Simulation summary

[WC] Y4AuZn (P4/mmm, No. 123): E_form = -0.37 eV per atom
[BEEF-vdW] MgCd3S3Se (Cm, No. 8): E_form = -0.86 eV per atom
[LDA] CaMgAsBr (P4/nmm, No. 129) (remark: doubtful: it includes the strain energy of another functional's geometry): E_form = -1.29 eV per atom
[MACE-MPA-0 (machine-learned potential)] Hf3PtAl3Si2 (P-62m, No. 189): E_form = -0.78 eV per atom
[RPA@r2SCAN] V2CuC (R-3m, No. 166): E_form = -0.24 eV per atom
[r2SCAN-L] Ta2VCN2 (Ama2, No. 40): E_form = -0.89 eV per atom
[OFR2] CaHgC4N4S4 (I-4, No. 82): E_form = -0.14 eV per atom
[PET-MAD-S 1.6 (machine-learned potential)] Hg3CdSe2Te2 (R3m, No. 160): E_form = -0.34 eV per atom
[r²SCAN] Ta4AuC2S (P-6m2): E_form = -0.69 eV per atom
[HSE] MgTaIrZn (F-43m, No. 216) (remark: doubtful: it includes the strain energy of another functional's geometry): E_form = -0.40 eV per atom
[optB88-vdW] ScGaTe3 (Cmc2_1, No. 36) (remark: doubtful: it includes the strain energy of another functional's geometry): E_form = -0.81 eV per atom
[r²SCAN] ordered Hg0.4Mg0.6S (R3m, No. 160): E_form = -1.08 eV per atom
[WC] Pb2SnSiAs4 (I-4, No. 82) (remark: doubtful: it includes the strain energy of another functional's geometry): E_form = 0.10 eV per atom
[PET-OMAD-S (machine-learned potential)] Hf2Zr2Se7Te (Pm) (remark: doubtful: it includes the strain energy of another functional's geometry): E_form = -1.27 eV per atom
[MACE-MPA-0 (machine-learned potential)] Sc2TiAlC (P4/mmm, No. 123): E_form = -0.58 eV per atom
[optB86b-vdW] Pt2RhAl (P4/mmm): E_form = -0.62 eV per atom